| compound | symmetry | functional | remark | result |
|---|---|---|---|---|
| Cs2NaAsCl6 | Fm-3m, no. 225 | HSE06 | - | calculated electronic band gap 3.9 eV |
| CsKCd2OSe2 | Cm, no. 8 | LDA | - | harmonic average of the effective mass of holes over crystal directions 0.562 m₀; ΔH_mix relative to Cs2Cd2OSe2 (C2/m) and K2Cd2OSe2 (C2/m) 8.524 meV atom⁻¹ |
| Li2MgCl2Br2 | Cmmm, no. 65 | PBEsol | doubtful | harmonic average of the effective mass of holes over crystal directions 0.844 m₀ |
| Au5Ge | P-1, no. 2 | PBEsol | - | average volume per atom 17 Å^3/atom |
| Au2GeSb | R-3m, no. 166 | PET-OMAD-S (machine-learned potential) | doubtful: it relaxed to a cell whose proportions differ from the given one's by over 8%; without LO-TO splitting | ω_max(Γ) 148 cm⁻¹ |
| Li4OBr2 | I4/mmm, no. 139 | HSE06+BSE | - | electron–hole binding energy of the lowest direct excitonic state 0.657 eV; E_opt (first bright exciton) 5.612 eV; refractive index at 589 nm including excitonic effects 1.939 |
| K2AgI2Br | Immm, no. 71 | PBEsol | - | lowest zone-center optical phonon frequency (negative if imaginary) -58.03 cm⁻¹; average electronic part of the relative permittivity 3.717; direction-averaged n(0) 1.928 |
| Hf4AsPTe4 | C2/m, no. 12 | rVV10 | - | bulk modulus B 44 GPa |
| copper(II) cyanamide | P2_1/c, no. 14 | HSE06 | - | calculated electronic band gap 0.0 eV |
| lithium azide | R-3m, no. 166 | PET-OMat-S (machine-learned potential) | - | average volume per atom 11 Å^3/atom |
| KSrHgBi | F-43m, no. 216 | PBEsol | - | electron effective mass m* 0.20 m₀ |
| CaPb3Ga4O10 | P1, no. 1 | r2SCAN | - | bulk modulus B 115 GPa |